Calculated properties

## Zn2Ti3O8 (P63mc)
r2SCAN results
mean atomic volume: 10.9 Å³/atom